DFT results

reaction of HCl with GeCl2(OH)(OGeH3) in water to give GeH3(OH) and GeCl3(OH), pure water as a continuum only, non-dissociated solutes at 1 mol/L | LC-ωPBE-D3(BJ)/SMD//B3LYP-D4 (remark: checked against only a few measurements) | Gibbs free energy of reaction at 25 °C: -16.8 kJ mol⁻¹
amorphous SiO2 with 4.1 OH/nm², reaction O-H* + Ti(NMe2)4 → O-Ti(NMe2)3* + HNMe2 (Ti(NMe2)4 = tetrakis(dimethylamido)titanium) at a full inhibitor layer of bis(dimethylamino)dimethylsilane (bound by SiMe2(NMe2)2 + H* → SiC4H12N* + C2H7N; 2.1 per nm²), surface cell area 1.45 nm² | r2SCAN+rVV10 (remark: an unconfirmed saddle; one patch of a glass that a learned potential made; the slab has a lower form) | Bader charge of the reacting O atom at the transition state: -1.55 e | Bader charge of the reacting H atom at the transition state: 0.59 e | Bader charge of the reacting Ti atom at the transition state: 2.06 e | Bader charge of the reacting N atom at the transition state: -1.23 e
clean silicon (100) surface with p(2×2) dimer buckling, band of the torsion of CH3 bonded to N (one mode per cell) at the reacting site after the step Hf(NEtMe)4 → Hf(NEtMe)3* + NEtMe*, 1.2 nm² surface cell | PBEsol (remark: not checked against measurements; the product may have lower forms) | IR intensity per cell from the dynamic dipole normal to the surface: 0.1 km/mol
hydroxyl-covered monoclinic HfO2(-111) with OH densities of 2.3 nm⁻² (terminal) and 2.3 nm⁻² (bridging), C atom (in C12H30HfN3; bonded to 2 H, N, C and Hf) of the adsorbed product of the step O-H* + Hf(NEt2)4 → O-Hf(NEt2)3* + HNEt2, coverage = 0.76/nm2 | r2SCAN on r2SCAN+rVV10 geometries (remark: the product may have lower forms) | ground-state partial charge on C from Bader analysis: 0.24 e | final-state partial charge on C from Bader analysis, including the charge of the core hole: -0.83 e | extra electrons in the adsorbate's Bader volumes with the core hole relative to the ground state (overestimate of charge transfer): 0.18